CrB-type strontium monosilicide in Cmcm, geometry optimized at the r²SCAN level, axis convention c < a < b by r2SCAN + SOC → specific Sharvin conductance, (111) plane 0.196 ×10¹⁵ S/m²
the gas-phase dissociation GaF → Ga + F by CCSD(T)//ωB97X-D3(BJ) (remark: not checked against measurements) → ΔE_diss(0 K) 5.99 eV
clean TiN(100) vs. amorphous Si3N4 (4.3 NH2/nm², 4.3 NH/nm²), initial uptake of bis(ethylcyclopentadienyl)ruthenium after the inhibitor thiophene (100 Pa; a layer with a one-molecule gap in each cell wherever it stays), p_precursor = 10 Pa by transition-state theory on rev-vdW-DF2//r2SCAN+rVV10 (no better than guessing on published processes) (remark: this method missed its lab check on sticking probabilities; first steps on ideal surfaces, not a film's selectivity; one patch of a glass that a learned potential made; the limits are for a further step that takes 1 s or no time; the slab has a lower form; this approach missed its lab check on selectivity) → lower bound on log10 of the TiN(100):Si3N4 uptake-rate ratio at 150 °C 14.8, lower bound on log10 of the TiN(100):Si3N4 uptake-rate ratio at 250 °C 12.1, lower bound on log10 of the TiN(100):Si3N4 uptake-rate ratio at 350 °C 10.2, upper limit of lg(R_TiN(100)/R_Si3N4) at T = 150 °C 18.7, upper limit of lg(R_TiN(100)/R_Si3N4) at T = 250 °C 15.2, upper limit of lg(R_TiN(100)/R_Si3N4) at T = 350 °C 12.9
bixbyite In2O3 in Ia-3, F on O's site next to Mg on In's site, in its lowest form at each charge by DD-r2SCAN (remark: not checked against measurements) → relaxation volume in charge state 0 -3.4 Å³, lowest (most negative or least positive) strain derivative of the formation energy among defect orientations, (001) biaxial tension, q = 0 34 meV/%, upper bound over defect orientations of the formation energy change per unit tensile biaxial strain in the (001) plane, defect charge 0 43 meV/%, lowest slope of formation energy vs. tensile strain among defect orientations, uniaxial stress along [110], charge 0 6 meV/%, strain derivative of the defect formation energy for uniaxial stress along [110] (tensile strain positive), charge state 0, maximum over defect orientations 23 meV/%